DFT (PBEsol) gives tetragonal V4Co4Ni [I4/mmm, #139] a mean density of states in a window of roughly ±0.4 eV centred on E_F of 1.170 states/eV per atom and an E_mix (ref. V4Co5 and V4Ni5, both I4/mmm) of 6.514 meV/atom.
DFT-LDA gives a neutral Nb vacancy (V_{Nb}) (site 2 of 2) in monoclinic Ti5Nb3C4 [Cm, #8] (24-atom cell) a mean density of states in a window of roughly ±0.4 eV centred on E_F of 0.632 states/eV per atom.
LDA+SOC predicts that cubic ScAu2Zn [Fm-3m, #225] has a mean density of states in a window of roughly ±0.4 eV centred on E_F of 0.440 states/eV per atom.
r2SCAN+D3(BJ) gives neutral Zr on the Ti site (Zr_{Ti}) in cubic ZrTi3N [Pm-3m, #221] (40-atom cell) a mean density of states in a window of roughly ±0.4 eV centred on E_F of 0.898 states/eV per atom.
r2SCAN+D3(BJ) predicts that monoclinic Zr3SOSe3Te [Cm, #8] has a mean density of states in a window of roughly ±0.4 eV centred on E_F of 0.136 states/eV per atom.
DFT (PBEsol) predicts that orthorhombic CaCdCu4O6 [Pmm2, #25] has a mean density of states in a window of roughly ±0.4 eV centred on E_F of 0.290 states/eV per atom and an E_mix (ref. CaCu2O3 and CdCu2O3, both Pmmn) of 1.644 meV/atom.
DFT (r2SCAN) predicts that neutral Pd on the Pt site (Pd_{Pt}) in monoclinic Ba8Pt2Pd3 [C2/m, #12] (26-atom cell) has a mean density of states in a window of roughly ±0.4 eV centred on E_F of 0.522 states/eV per atom.
vdW-DF-C09 gives orthorhombic PtSi2 [Pnnm, #58] a mean density of states in a window of roughly ±0.4 eV centred on E_F of 0.331 states/eV per atom.